First-principles data

We ran r²SCAN+rVV10 on melt-quenched amorphous Al0.61Ba0.39O0.998N0.204 (remark: a learned potential made the glass; this method failed its lab check; its conductivities tend to be low) and found that its thermal conductivity at 300 K from Allen-Feldman theory is 0.661 W/m-K and its thermal diffusivity D at T = 300 K is 0.344 mm²/s.
We ran r²SCAN+rVV10 on melt-quenched amorphous 62.1ZnO-24.2In2O3-13.7SnO2 (mol%) (remark: a learned potential made the glass) and found that its Cahill-Pohl lower limit to the thermal conductivity at 300 K is 0.91 W/m-K, its glass-limit thermal conductivity from Cahill's formula for T ≫ ΘD is 1.0 W/m-K, its longitudinal sound speed cL is 5.01 km/s and its transverse sound velocity is 2.49 km/s.
When melt-quenched amorphous Hf0.51Y0.23Zr0.15Si0.11O1.466N0.279 is calculated with r²SCAN with HSE06's shift (remark: a learned potential made the glass), the calculated band gap energy by the Tauc method is 4.146 eV and the optical constant n at 633 nm is 2.151.
When amorphous Bi62Ti31Zn7 oxide is calculated with r²SCAN+rVV10 (remark: a learned potential made the glass), the density ρ is 7.327 g/cm³, the modulus of elasticity in tension is 66.801 GPa, the mean number of nearest neighbours around a cation is 5.338, the mean bond length ⟨d⟩ is 2.178 Å and the formation energy per atom is -2.043 eV atom⁻¹.
When melt-quenched amorphous 67.5HfO2–21.9Al2O3–10.6Ta2O5 (mol%) is calculated with r2SCAN (remark: a learned potential made the glass), the static k value is 15.614.
When melt-quenched amorphous Si63N37 (mass density 2.482 g cm⁻³) is calculated with r²SCAN+rVV10 (remark: a learned potential made the glass), the electronic dielectric constant is 9.03 and the ε_static is 12.4.
We ran HSE06 on P(Al) in melt-quenched amorphous La20Al20O60 (avg. over sites) (remark: this method missed its lab check; a learned potential made the glass) and found that its 0 → +1 charge transition level above the valence band top, atoms fixed in the relaxed structure of charge state 0 is 0.21 eV, its energy separation from the vertical 0 → +1 level up to the conduction band edge is 5.05 eV, its -1 → 0 charge transition level above the valence band top, atoms fixed in the relaxed structure of charge state -1 is 2.46 eV and its energy separation from the vertical -1 → 0 level up to the conduction band edge is 2.82 eV.
We ran r²SCAN with HSE06's shift on melt-quenched amorphous Ge15As9Se69S7 (remark: a learned potential made the glass; this method failed a lab check: Tauc gap, between like materials) and found that its calculated band gap energy by the Tauc method is 1.788 eV.
When melt-quenched amorphous 47.1Al2O3–38.2SiO2–14.7SrO (mol%) is calculated with r²SCAN with HSE06's shift (remark: a learned potential made the glass), the calculated band gap energy by the Tauc method is 5.914 eV and the optical constant n at 633 nm is 1.608.
When melt-quenched amorphous Ge31Si9Te43S17 is calculated with r²SCAN+rVV10 (remark: a learned potential made the glass), the phonon heat capacity Cv(100 K) in the harmonic approximation is 0.199 kJ/(kg K), the phonon heat capacity Cv(150 K) in the harmonic approximation is 0.234 kJ/(kg K), the phonon heat capacity Cv(200 K) in the harmonic approximation is 0.253 kJ/(kg K), the phonon heat capacity Cv(250 K) in the harmonic approximation is 0.265 kJ/(kg K), the phonon heat capacity Cv(300 K) in the harmonic approximation is 0.272 kJ/(kg K) and the phonon heat capacity Cv(400 K) in the harmonic approximation is 0.280 kJ/(kg K).
We ran r²SCAN+rVV10 on melt-quenched amorphous 51.8In2O3-30Ga2O3-18.2SnO2 (mol%) (remark: a learned potential made the glass) and found that its Cahill-Pohl lower limit to the thermal conductivity at 300 K is 0.93 W/m-K, its glass-limit thermal conductivity from Cahill's formula for T ≫ ΘD is 1.0 W/m-K, its longitudinal sound speed cL is 5.09 km/s and its transverse sound velocity is 2.56 km/s.
When melt-quenched amorphous Ag23Sb23Se27Te27 is calculated with r²SCAN+rVV10 (remark: a learned potential made the glass; this method failed its lab check; its conductivities tend to be low), the thermal conductivity at 300 K from Allen-Feldman theory is 0.175 W/m-K and the thermal diffusivity D at T = 300 K is 0.125 mm²/s.
We ran HSE06 on Y(Al) in melt-quenched amorphous Al50N50 (remark: this method failed its lab check in oxides; a learned potential made the glass; the carrier often lies away from the defect) and found that its standard deviation of the (+1/0) trap level above EV among sites is 0.10 eV and its standard deviation of the (0/-1) trap level above EV among sites is 0.29 eV.
We ran r²SCAN+rVV10 on melt-quenched amorphous Si33Ge32S35 (remark: a learned potential made the glass) and found that its phonon heat capacity Cv(500 K) in the harmonic approximation is 0.538 kJ/(kg K) and its phonon heat capacity Cv(600 K) in the harmonic approximation is 0.548 kJ/(kg K).
When melt-quenched amorphous Al0.48Si0.47Sr0.05O1.181N0.353 is calculated with r2SCAN (remark: a learned potential made the glass), the calculated gap with tail states is 3.719 eV.
We ran r2SCAN on Cl(i) in melt-quenched amorphous Ta28.57O71.43 (arithmetic mean over sites, Fermi level at EV, with respect to molecular Cl2) (remark: the same calculation in HSE06 failed its lab check; a learned potential made the glass) and found that its defect formation energy (q = +1) is -0.53 eV, its defect formation energy (q = 0) is 1.15 eV and its defect formation energy (q = -1) is 1.96 eV.
When melt-quenched amorphous 45.3SnO2-44.2ZnO-10.5In2O3 (mol%) is calculated with r²SCAN with HSE06's shift (remark: a learned potential made the glass), the optical constant n at 633 nm is 2.086.
When melt-quenched amorphous Sb33Te52Se15 is calculated with r²SCAN with HSE06's shift (remark: a learned potential made the glass; this method failed a lab check: Tauc gap, between like materials), the calculated band gap energy by the Tauc method is 0.714 eV.
We ran r2SCAN on a-Ti60Ta20Zr20 (remark: a learned potential made the glass; some cells are partly ordered) and found that its phonon heat capacity Cv(500 K) in the harmonic approximation is 0.294 kJ/(kg K) and its phonon heat capacity Cv(600 K) in the harmonic approximation is 0.296 kJ/(kg K).
We ran r²SCAN+rVV10 on amorphous Si50H27N13B10 at 1.971 g/cm³ (remark: a learned potential made the glass) and found that its phonon heat capacity Cv(500 K) in the harmonic approximation is 1.10 kJ/(kg K) and its phonon heat capacity Cv(600 K) in the harmonic approximation is 1.17 kJ/(kg K).
We ran r²SCAN+rVV10 on melt-quenched amorphous Ge15S85 (remark: a learned potential made the glass) and found that its electronic dielectric constant is 4.46 and its ε_static is 5.30.
We ran r2SCAN on amorphous N50Ta36Si14 (remark: a learned potential made the glass; this method failed its lab check) and found that its total thermal conductivity κ_tot at 600 K is 2.67 W/m-K.
We ran r²SCAN+rVV10 on melt-quenched amorphous Hf0.95Al0.05O1.587N0.258 (remark: a learned potential made the glass) and found that its phonon heat capacity Cv(500 K) in the harmonic approximation is 0.316 kJ/(kg K) and its phonon heat capacity Cv(600 K) in the harmonic approximation is 0.327 kJ/(kg K).
We ran r²SCAN with HSE06's shift on melt-quenched amorphous 60Al2O3–32BaO–8SiO2 (mol%) (remark: a learned potential made the glass) and found that its calculated band gap energy by the Tauc method is 5.752 eV and its optical constant n at 633 nm is 1.667.
We ran r2SCAN on amorphous Fe62B26Co12 (remark: a learned potential made the glass) and found that its density ρ is 7.36 g/cm³.
When melt-quenched amorphous Si37Sb20Te43 is calculated with r²SCAN+rVV10 (remark: a learned potential made the glass), the phonon heat capacity Cv(500 K) in the harmonic approximation is 0.269 kJ/(kg K) and the phonon heat capacity Cv(600 K) in the harmonic approximation is 0.272 kJ/(kg K).
We ran r²SCAN+rVV10 on melt-quenched amorphous 33.3Y2O3–38.7SiO2–28ZrO2 (mol%) (remark: a learned potential made the glass) and found that its Cahill-Pohl lower limit to the thermal conductivity at 300 K is 1.0 W/m-K, its glass-limit thermal conductivity from Cahill's formula for T ≫ ΘD is 1.2 W/m-K, its longitudinal sound speed cL is 5.72 km/s and its transverse sound velocity is 3.02 km/s.
When melt-quenched amorphous 37Nb2O5–35Al2O3–28La2O3 (mol%) is calculated with r²SCAN+rVV10 (remark: a learned potential made the glass; this method failed its lab check; its conductivities tend to be low), the κAF(100 K) is 0.394 W/m-K, the κAF(150 K) is 0.548 W/m-K, the κAF(200 K) is 0.659 W/m-K, the κAF(250 K) is 0.739 W/m-K, the κAF(400 K) is 0.873 W/m-K and the κAF(500 K) is 0.916 W/m-K.
When amorphous Si48Al33B19 oxide is calculated with r2SCAN (remark: a learned potential made the glass), the static k value is 4.894.
When amorphous Ta52Ge48 oxide is calculated with r²SCAN+rVV10 (remark: a learned potential made the glass), the mean Z*_Ge is 3.69 e, the mean Z*_O is -2.13 e and the mean Z*_Ta is 5.80 e.
When amorphous Zr54Ta27Hf19 oxide is calculated with r²SCAN+rVV10 (remark: a learned potential made the glass; this method failed its lab check; its conductivities tend to be low), the thermal conductivity at 300 K from Allen-Feldman theory is 0.904 W/m-K and the thermal diffusivity D at T = 300 K is 0.362 mm²/s.
When melt-quenched amorphous B80H20 (mass density 1.748 g cm⁻³) is calculated with r²SCAN+rVV10 (remark: a learned potential made the glass; the alloy has partly unmixed; this method failed its lab check; its conductivities tend to be low), the κAF(100 K) is 0.313 W/m-K, the κAF(150 K) is 0.483 W/m-K, the κAF(200 K) is 0.630 W/m-K, the κAF(250 K) is 0.750 W/m-K, the κAF(400 K) is 0.977 W/m-K and the κAF(500 K) is 1.06 W/m-K.